Calculated properties

We ran DFT (r2SCAN) on Hf3Ru3GeSi2 (P-62m) and found that its imaginary part of the interband dielectric function at 0.5 eV is 21, its imaginary part of the interband dielectric function at 0.75 eV is 26, its imaginary part of the interband dielectric function at 1 eV is 28, its imaginary part of the interband dielectric function at 1.25 eV is 21, its imaginary part of the interband dielectric function at 1.5 eV is 18 and its imaginary part of the interband dielectric function at 2 eV is 22.
We ran DFT (r2SCAN) on CaMg7 (Fm-3m) and found that its imaginary part of the interband dielectric function at 3 eV is 2.9 and its imaginary part of the interband dielectric function at 5 eV is 1.0.
We ran DFT (r2SCAN) on DyPtSn (P-62m) and found that its imaginary part of the interband dielectric function at 0.5 eV is 8.3, its imaginary part of the interband dielectric function at 0.75 eV is 6.7, its imaginary part of the interband dielectric function at 1 eV is 15, its imaginary part of the interband dielectric function at 1.25 eV is 23, its imaginary part of the interband dielectric function at 1.5 eV is 28 and its imaginary part of the interband dielectric function at 2 eV is 20.
When Ca4Au5Si2 (P2/m) is calculated with DFT (r2SCAN), the imaginary part of the interband dielectric function at 3 eV is 8.0 and the imaginary part of the interband dielectric function at 5 eV is 5.7.
We ran DFT (r2SCAN) on CaNiRuB2 (I-4m2) and found that its imaginary part of the interband dielectric function at 3 eV is 9.3 and its imaginary part of the interband dielectric function at 5 eV is 5.7.
We ran DFT (r2SCAN) on Yb2Pd3AuSi4 (P-4m2) and found that its imaginary part of the interband dielectric function at 3 eV is 6.6 and its imaginary part of the interband dielectric function at 5 eV is 7.0.
When TiAl2 (I41/amd) is calculated with DFT (r2SCAN), the imaginary part of the interband dielectric function at 3 eV is 14 and the imaginary part of the interband dielectric function at 5 eV is 15.
When Cu4GaAl (C2/m) is calculated with DFT (r2SCAN), the imaginary part of the interband dielectric function at 3 eV is 10 and the imaginary part of the interband dielectric function at 5 eV is 7.2.
We ran DFT (r2SCAN) on LaNi4Ga8 (I4/mmm) and found that its imaginary part of the interband dielectric function at 3 eV is 17 and its imaginary part of the interband dielectric function at 5 eV is 12.
We ran DFT (r2SCAN) on Hf4ZrZn (P4/mmm) and found that its imaginary part of the interband dielectric function at 0.5 eV is 60, its imaginary part of the interband dielectric function at 0.75 eV is 47, its imaginary part of the interband dielectric function at 1 eV is 34, its imaginary part of the interband dielectric function at 1.25 eV is 28, its imaginary part of the interband dielectric function at 1.5 eV is 24 and its imaginary part of the interband dielectric function at 2 eV is 18.
When nickel (Ni) (I4/mmm) is calculated with DFT (r2SCAN), the imaginary part of the interband dielectric function at 0.5 eV is 35, the imaginary part of the interband dielectric function at 0.75 eV is 24, the imaginary part of the interband dielectric function at 1 eV is 29, the imaginary part of the interband dielectric function at 1.25 eV is 26, the imaginary part of the interband dielectric function at 1.5 eV is 24 and the imaginary part of the interband dielectric function at 2 eV is 18.
We ran DFT (r2SCAN) on TiCoNiSn (F-43m) and found that its imaginary part of the interband dielectric function at 0.5 eV is 43, its imaginary part of the interband dielectric function at 0.75 eV is 63, its imaginary part of the interband dielectric function at 1 eV is 34, its imaginary part of the interband dielectric function at 1.25 eV is 24, its imaginary part of the interband dielectric function at 1.5 eV is 20 and its imaginary part of the interband dielectric function at 2 eV is 13.
When Cu5ZnGe (C2/c) is calculated with DFT (r2SCAN), the imaginary part of the interband dielectric function at 3 eV is 11 and the imaginary part of the interband dielectric function at 5 eV is 6.8.
We ran DFT (r2SCAN) on Sr2Pt (Fm-3m) and found that its imaginary part of the interband dielectric function at 3 eV is 2.3 and its imaginary part of the interband dielectric function at 5 eV is 5.8.
When Zr2InSb3 (P-4m2) is calculated with DFT (r2SCAN), the imaginary part of the interband dielectric function at 3 eV is 24 and the imaginary part of the interband dielectric function at 5 eV is 13.
When Sc2CuZn3 (Pmm2) is calculated with DFT (r2SCAN), the imaginary part of the interband dielectric function at 0.5 eV is 72, the imaginary part of the interband dielectric function at 0.75 eV is 56, the imaginary part of the interband dielectric function at 1 eV is 27, the imaginary part of the interband dielectric function at 1.25 eV is 20, the imaginary part of the interband dielectric function at 1.5 eV is 17 and the imaginary part of the interband dielectric function at 2 eV is 11.
We ran DFT (r2SCAN) on L21 TmCu2In and found that its imaginary part of the interband dielectric function at 0.5 eV is 18, its imaginary part of the interband dielectric function at 0.75 eV is 14, its imaginary part of the interband dielectric function at 1 eV is 25, its imaginary part of the interband dielectric function at 1.25 eV is 25, its imaginary part of the interband dielectric function at 1.5 eV is 21 and its imaginary part of the interband dielectric function at 2 eV is 16.
We ran DFT (r2SCAN) on Fe2MoSi (P4/mmm) and found that its imaginary part of the interband dielectric function at 0.5 eV is 31, its imaginary part of the interband dielectric function at 0.75 eV is 37, its imaginary part of the interband dielectric function at 1 eV is 47, its imaginary part of the interband dielectric function at 1.25 eV is 41, its imaginary part of the interband dielectric function at 1.5 eV is 37 and its imaginary part of the interband dielectric function at 2 eV is 29.
When LaNi2Cu9 (I41/amd) is calculated with DFT (r2SCAN), the imaginary part of the interband dielectric function at 0.5 eV is 102, the imaginary part of the interband dielectric function at 0.75 eV is 51, the imaginary part of the interband dielectric function at 1 eV is 33, the imaginary part of the interband dielectric function at 1.25 eV is 28, the imaginary part of the interband dielectric function at 1.5 eV is 27 and the imaginary part of the interband dielectric function at 2 eV is 19.
When HfPt6Sn (P4/mmm) is calculated with DFT (r2SCAN), the imaginary part of the interband dielectric function at 0.5 eV is 11, the imaginary part of the interband dielectric function at 0.75 eV is 19, the imaginary part of the interband dielectric function at 1 eV is 21, the imaginary part of the interband dielectric function at 1.25 eV is 30, the imaginary part of the interband dielectric function at 1.5 eV is 39 and the imaginary part of the interband dielectric function at 2 eV is 30.
When RhAgZn6 (Pmm2) is calculated with DFT (r2SCAN), the imaginary part of the interband dielectric function at 3 eV is 18 and the imaginary part of the interband dielectric function at 5 eV is 6.3.
We ran DFT (r2SCAN) on UNpFeIr (F-43m) and found that its imaginary part of the interband dielectric function at 3 eV is 23 and its imaginary part of the interband dielectric function at 5 eV is 15.
When YNiBi (P63mc) is calculated with DFT (r2SCAN), the imaginary part of the interband dielectric function at 0.5 eV is 5.5, the imaginary part of the interband dielectric function at 0.75 eV is 16, the imaginary part of the interband dielectric function at 1 eV is 16, the imaginary part of the interband dielectric function at 1.25 eV is 13, the imaginary part of the interband dielectric function at 1.5 eV is 12 and the imaginary part of the interband dielectric function at 2 eV is 26.
When La2C2S (C2/c) is calculated with DFT (r2SCAN), the imaginary part of the interband dielectric function at 0.5 eV is 16, the imaginary part of the interband dielectric function at 0.75 eV is 6.5, the imaginary part of the interband dielectric function at 1 eV is 6.2, the imaginary part of the interband dielectric function at 1.25 eV is 23, the imaginary part of the interband dielectric function at 1.5 eV is 17 and the imaginary part of the interband dielectric function at 2 eV is 5.3.